crystal, system, theory, remark, in-plane IR intensity per cell (x + y) [km/mol]
(10-10) surface of α-quartz SiO2 bearing 7.6 vicinal silanols per nm², "band of the symmetric C-H stretch of CH3 bonded to Si (3 modes per cell) at the reacting site after the step O-H* + SiMe3(NMe2) → O-SiMe3* + HNMe2, lateral cell size 1.3 nm²", DFT (PBEsol), "not checked against measurements; the product may have lower forms; rough, from few k-points", 2.4